{"formula": "non-crystalline Si3N4 with 4.3 surface NH2 and 4.3 surface NH per square nanometer", "case": "reaction N-H* + Ir(MeCp)(chd) → N-Ir(chd)* + MeCpH (Ir(MeCp)(chd) = (1,3-cyclohexadiene)(methylcyclopentadienyl)iridium), 1.16 nm² cell, gas at 10 Pa", "xc": "transition-state theory on rev-vdW-DF2//r²SCAN+rVV10", "remark": "this method missed its lab check on sticking probabilities; a higher saddle may lie on the way; its edge-sharing tetrahedra may be unusually reactive; one patch of a glass that a learned potential made; the slab has a lower form", "k_B T² d ln k/dT for the reaction from the adsorbed state at 250 °C [eV]": 1.63, "log10 of the forward rate constant from the adsorbed state (s⁻¹) at 250 °C": -3.7, "log10 of the reactive sticking probability at 250 °C": -15.0}
{"formula": "bare Ru(0001) surface", "case": "reaction MeSO3H → O3SMe* + H* (by O-H scission; MeSO3H = methanesulfonic acid), 1.01 nm² cell", "xc": "optB88-vdW//r²SCAN+rVV10", "remark": "not checked against measurements", "energy of the adsorbed products relative to the separated reactants [eV]": -2.39}
{"formula": "bare W(110) surface", "case": "reaction [C4H9S]* + Hf(MeCp)2Me(OMe) → Me* + [C4H9S]Hf(MeCp)2(OMe) (Hf(MeCp)2Me(OMe) = methoxo(methyl)bis(methylcyclopentadienyl)hafnium) at a full inhibitor layer of butanethiol (bound by BuSH → C4H9S* + ½ H2; 6.1 per nm²), less one molecule per cell,, 1.48 nm² cell, gas at 10 Pa", "xc": "transition-state theory on rev-vdW-DF2//r²SCAN+rVV10", "remark": "not checked against measurements; from a constrained structure, not a true saddle; the final products' energy is unknown; the reference layer relaxed to a lower form; with estimated vibrations", "log10(r_net / s⁻¹) per site at 150 °C, competing reactions neglected": -62.4, "log10(r_net / s⁻¹) per site at 250 °C, competing reactions neglected": -51.5, "log10(r_net / s⁻¹) per site at 350 °C, competing reactions neglected": -44.0}
{"formula": "amorphous MoO3 with 4.1 OH per nm² (a model of molybdenum's native oxide)", "case": "reaction Hf(MeCp)2Me2 → HfC13H17* + CH3* (Hf(MeCp)2Me2 = dimethylbis(methylcyclopentadienyl)hafnium), 1.46 nm² cell, gas at 10 Pa", "xc": "transition-state theory on rev-vdW-DF2//r²SCAN+rVV10", "remark": "this method missed its lab check on sticking probabilities; a higher saddle may lie on the way; a spin crossing wasn't calculated; its electronic state is in doubt; one patch of a glass that a learned potential made; the path was followed in a higher electronic state; with estimated vibrations", "log10 of the forward rate constant from the adsorbed state (s⁻¹) at 250 °C": 4.1}